a single Cu adatom at an A step (with a square microfacet), with In in every second site of its edge, of Cu(111) by transition-state theory on PBEsol with r2SCAN+rVV10's prefactor (remark: the same calculation in r2SCAN+rVV10 missed its lab check on barriers; the adatom is metastable, as it's lower once it enters or rearranges the surface; the added element's arrangement is assumed) => hop frequency per pathway along the bottom of the step at 25 °C 1.1e+07 s⁻¹, hop frequency per pathway along the bottom of the step at 100 °C 1.4e+08 s⁻¹, hop frequency per pathway along the bottom of the step at 250 °C 2.5e+09 s⁻¹, hop frequency per pathway along the bottom of the step at 400 °C 1.2e+10 s⁻¹
single Rh adatom at a B-type step on Rh(111) with Zn in every other edge site by transition-state theory on RPBE with PBEsol's prefactor (remark: the same calculation in r2SCAN+rVV10 missed its lab check on barriers; the adatom is metastable, as it's lower once it enters or rearranges the surface; the added element's arrangement is assumed) => hop frequency per pathway along the bottom of the step at 25 °C 1400 s⁻¹, hop frequency per pathway along the bottom of the step at 100 °C 94000 s⁻¹, hop frequency per pathway along the bottom of the step at 250 °C 1.1e+07 s⁻¹, hop frequency per pathway along the bottom of the step at 400 °C 1.6e+08 s⁻¹
single Ir adatom at a B-type step on Ir(111) with Ta in every other edge site by transition-state theory on PBEsol with r2SCAN+rVV10's prefactor (remark: the same calculation in r2SCAN+rVV10 missed its lab check on barriers; the added element's arrangement is assumed) => hop frequency per pathway along the bottom of the step at 25 °C 9.4e-08 s⁻¹, hop frequency per pathway along the bottom of the step at 100 °C 0.00068 s⁻¹, hop frequency per pathway along the bottom of the step at 250 °C 17 s⁻¹, hop frequency per pathway along the bottom of the step at 400 °C 4700 s⁻¹
single Mo adatom at an In-substituted close-packed step of Mo(110), with every second edge atom replaced by In by transition-state theory on r2SCAN+rVV10 (remark: this method missed its lab check on barriers; the adatom is metastable, as it's lower once it enters or rearranges the surface; the slab's magnetism may be an artefact; the added element's arrangement is assumed) => hop frequency per pathway along the bottom of the step at 25 °C 0.010 s⁻¹, hop frequency per pathway along the bottom of the step at 100 °C 7.4 s⁻¹, hop frequency per pathway along the bottom of the step at 250 °C 14000 s⁻¹, hop frequency per pathway along the bottom of the step at 400 °C 900000 s⁻¹